Crystal & System & Functional & Remark & Result \\
\hline
near-interface Si dangling bond with three C neighbours in SiO$_2$ on the polar 4H-SiC surfaces & 0.8 Å into the 4H-SiC from interface 1, the Si face, (0001), of 4H-SiC against SiO2, total charge +1, reaction: Si-H + H on an anion → bare Si + H2 & HSE & one path at one site in one model; the H2 is bound to the site; this method missed its lab check & energy of the initial state relative to the neutral dangling bond alone, H2 in the gas and a hole at the valence edge of 4H-SiC -1.99 eV; energy of the transition state relative to the neutral dangling bond alone, H2 in the gas and a hole at the valence edge of 4H-SiC -1.08 eV; energy of the final state relative to the neutral dangling bond alone, H2 in the gas and a hole at the valence edge of 4H-SiC -1.41 eV \\
silicon dangling bond back-bonded to three carbon atoms near the interface of Al$_2$O$_3$ with the (0001) face of 4H-SiC & 0.8 Å into the 4H-SiC from interface 1, the Si face, (0001), of 4H-SiC against Al2O3, total charge +1, reaction: Si-H + H in a bond of the channel → bare Si + H2 & HISS & one path at one site in one model; an end point may not be fully relaxed; the same calculation in HSE06 missed its lab check & energy of the initial state relative to the neutral dangling bond alone, H2 in the gas and a hole at the valence edge of 4H-SiC -1.70 eV \\